Computed values

compound & space group & case & functional & result \\
\hline
orthorhombic Ni$_5$Fe & Cmmm & uniaxially strained by +1.5% along [001] & DFT (PBEsol) & lattice constant a 3.460 Å; lattice constant b 10.34 Å; lattice constant c 3.541 Å; density 9.161 g/cm³; mean distance to the nearest neighbour 2.432 Å; shortest distance from Fe to its first shell of neighbours 2.427 Å \\
monoclinic CrCu$_2$Na$_2$Te$_4$ & C2/m & - & HSE06 hybrid DFT & density of states within about 0.2 eV of the Fermi level 0.215 states/eV per atom; spin polarisation near the Fermi level 5.56 %; largest spin moment on one atom 3.442 μB \\
monoclinic Zn$_3$MgTeSe$_3$ & Cm & - & DFT (PBEsol) & electron effective mass 0.11 m_e \\
monoclinic Bi$_3$SbV$_4$O$_{16}$ & P2 & - & HSE06 hybrid DFT & calculated smallest direct gap 3.027 eV \\